Computed values

InAl₂N₃ (Cc, No. 9) / r2SCAN meta-GGA / square root of the per-axis mean-square displacement (MSD) of In at 0 K: 0.033 Å / square root of the per-axis mean-square displacement (MSD) of Al at 0 K: 0.042 Å / square root of the per-axis mean-square displacement (MSD) of N at 0 K: 0.049 Å
BaSr₂Fe₂O₆ (I4/mmm, No. 139) / r2SCAN+U / square root of the per-axis mean-square displacement (MSD) of Ba at 0 K: 0.035 Å / square root of the per-axis mean-square displacement (MSD) of Sr at 0 K: 0.040 Å / square root of the per-axis mean-square displacement (MSD) of Fe at 0 K: 0.038 Å / square root of the per-axis mean-square displacement (MSD) of O at 0 K: 0.062 Å
Cd₃TeSe₂ (Fdd2, No. 43) / r2SCAN+rVV10 / square root of the per-axis mean-square displacement (MSD) of Cd at 0 K: 0.049 Å / square root of the per-axis mean-square displacement (MSD) of Te at 0 K: 0.043 Å / square root of the per-axis mean-square displacement (MSD) of Se at 0 K: 0.046 Å
K4Mo2O6S2·3H2O (C2/c) / r2SCAN meta-GGA / square root of the per-axis mean-square displacement (MSD) of K at 0 K: 0.067 Å / square root of the per-axis mean-square displacement (MSD) of Mo at 0 K: 0.044 Å / square root of the per-axis mean-square displacement (MSD) of O at 0 K: 0.078 Å / square root of the per-axis mean-square displacement (MSD) of H at 0 K: 0.149 Å / square root of the per-axis mean-square displacement (MSD) of S at 0 K: 0.067 Å
4Hc-tantalum diselenide / r2SCAN+rVV10 / square root of the per-axis mean-square displacement (MSD) of Ta at 0 K: 0.030 Å / square root of the per-axis mean-square displacement (MSD) of Se at 0 K: 0.038 Å
InTeBr (P21/c) / r2SCAN+rVV10 / square root of the per-axis mean-square displacement (MSD) of In at 0 K: 0.046 Å / square root of the per-axis mean-square displacement (MSD) of Te at 0 K: 0.044 Å / square root of the per-axis mean-square displacement (MSD) of Br at 0 K: 0.060 Å
half-Heusler ScAuSn (F-43m) / r2SCAN meta-GGA / square root of the per-axis mean-square displacement (MSD) of Sc at 0 K: 0.045 Å / square root of the per-axis mean-square displacement (MSD) of Au at 0 K: 0.032 Å / square root of the per-axis mean-square displacement (MSD) of Sn at 0 K: 0.035 Å
Ba₄TiSb₄ (P4₂/nmc, No. 137) / r2SCAN+rVV10 / square root of the per-axis mean-square displacement (MSD) of Ba at 0 K: 0.043 Å / square root of the per-axis mean-square displacement (MSD) of Ti at 0 K: 0.045 Å / square root of the per-axis mean-square displacement (MSD) of Sb at 0 K: 0.043 Å
VNiP (Pnma) / r2SCAN meta-GGA / square root of the per-axis mean-square displacement (MSD) of V at 0 K: 0.040 Å / square root of the per-axis mean-square displacement (MSD) of Ni at 0 K: 0.039 Å / square root of the per-axis mean-square displacement (MSD) of P at 0 K: 0.042 Å
BeSnAsP (Cc, No. 9) / r2SCAN meta-GGA / square root of the per-axis mean-square displacement (MSD) of Be at 0 K: 0.068 Å / square root of the per-axis mean-square displacement (MSD) of Sn at 0 K: 0.037 Å / square root of the per-axis mean-square displacement (MSD) of As at 0 K: 0.040 Å / square root of the per-axis mean-square displacement (MSD) of P at 0 K: 0.048 Å
ZnNiP₂O₇ (P1̄, No. 2) / r2SCAN+U / square root of the per-axis mean-square displacement (MSD) of Zn at 0 K: 0.044 Å / square root of the per-axis mean-square displacement (MSD) of Ni at 0 K: 0.041 Å / square root of the per-axis mean-square displacement (MSD) of P at 0 K: 0.039 Å / square root of the per-axis mean-square displacement (MSD) of O at 0 K: 0.055 Å
CoGeRuO₆ (P3̄1c, No. 163) / r2SCAN+U / square root of the per-axis mean-square displacement (MSD) of Co at 0 K: 0.040 Å / square root of the per-axis mean-square displacement (MSD) of Ge at 0 K: 0.036 Å / square root of the per-axis mean-square displacement (MSD) of Ru at 0 K: 0.031 Å / square root of the per-axis mean-square displacement (MSD) of O at 0 K: 0.052 Å
V₄Co₅Sb₅ (I4̄, No. 82) / r2SCAN meta-GGA / square root of the per-axis mean-square displacement (MSD) of V at 0 K: 0.039 Å / square root of the per-axis mean-square displacement (MSD) of Co at 0 K: 0.037 Å / square root of the per-axis mean-square displacement (MSD) of Sb at 0 K: 0.032 Å
CdZn₇Se₈ (F4̄3m, No. 216) / r2SCAN meta-GGA / square root of the per-axis mean-square displacement (MSD) of Cd at 0 K: 0.045 Å / square root of the per-axis mean-square displacement (MSD) of Zn at 0 K: 0.049 Å / square root of the per-axis mean-square displacement (MSD) of Se at 0 K: 0.042 Å
AgHg2InS4 (I-42m) / r2SCAN+rVV10 / square root of the per-axis mean-square displacement (MSD) of Ag at 0 K: 0.058 Å / square root of the per-axis mean-square displacement (MSD) of Hg at 0 K: 0.050 Å / square root of the per-axis mean-square displacement (MSD) of In at 0 K: 0.044 Å / square root of the per-axis mean-square displacement (MSD) of S at 0 K: 0.055 Å
CoSn-type iron monostannide / r2SCAN meta-GGA / square root of the per-axis mean-square displacement (MSD) of Fe at 0 K: 0.042 Å / square root of the per-axis mean-square displacement (MSD) of Sn at 0 K: 0.038 Å
Ca₅TeSe₄ (I4/m, No. 87) / r2SCAN+rVV10 / square root of the per-axis mean-square displacement (MSD) of Ca at 0 K: 0.052 Å / square root of the per-axis mean-square displacement (MSD) of Te at 0 K: 0.038 Å / square root of the per-axis mean-square displacement (MSD) of Se at 0 K: 0.044 Å
BiAlSe (P2₁/m, No. 11) / r2SCAN+rVV10 / square root of the per-axis mean-square displacement (MSD) of Bi at 0 K: 0.043 Å / square root of the per-axis mean-square displacement (MSD) of Al at 0 K: 0.057 Å / square root of the per-axis mean-square displacement (MSD) of Se at 0 K: 0.047 Å
Zn₂Si₂AsP₃ (C2, No. 5) / r2SCAN meta-GGA / square root of the per-axis mean-square displacement (MSD) of Zn at 0 K: 0.046 Å / square root of the per-axis mean-square displacement (MSD) of Si at 0 K: 0.047 Å / square root of the per-axis mean-square displacement (MSD) of As at 0 K: 0.039 Å / square root of the per-axis mean-square displacement (MSD) of P at 0 K: 0.047 Å
niobium dioxide (I4₁/a, No. 88) / r2SCAN meta-GGA / square root of the per-axis mean-square displacement (MSD) of Nb at 0 K: 0.031 Å / square root of the per-axis mean-square displacement (MSD) of O at 0 K: 0.055 Å
orthorhombic perovskite samarium orthoferrite / r2SCAN+U / square root of the per-axis mean-square displacement (MSD) of Sm at 0 K: 0.032 Å / square root of the per-axis mean-square displacement (MSD) of Fe at 0 K: 0.037 Å / square root of the per-axis mean-square displacement (MSD) of O at 0 K: 0.055 Å
NbVO4 (P2/c) / r2SCAN+U / square root of the per-axis mean-square displacement (MSD) of Nb at 0 K: 0.032 Å / square root of the per-axis mean-square displacement (MSD) of V at 0 K: 0.038 Å / square root of the per-axis mean-square displacement (MSD) of O at 0 K: 0.054 Å
barium iron tantalate (Fm3̄m, No. 225) / r2SCAN+U / square root of the per-axis mean-square displacement (MSD) of Ba at 0 K: 0.034 Å / square root of the per-axis mean-square displacement (MSD) of Fe at 0 K: 0.039 Å / square root of the per-axis mean-square displacement (MSD) of Ta at 0 K: 0.026 Å / square root of the per-axis mean-square displacement (MSD) of O at 0 K: 0.057 Å
spinel Lu₂CdSe₄ / r2SCAN+rVV10 / square root of the per-axis mean-square displacement (MSD) of Lu at 0 K: 0.036 Å / square root of the per-axis mean-square displacement (MSD) of Cd at 0 K: 0.043 Å / square root of the per-axis mean-square displacement (MSD) of Se at 0 K: 0.043 Å